DFT results

Within r2SCAN, BaAuAl (P2_13) is found to have a Ba-5d N(E_F) per eV per Ba atom of 0.29, an Au-5d N(E_F) per eV per Au atom of 0.028 and an Al-3p N(E_F) per eV per Al atom of 0.26.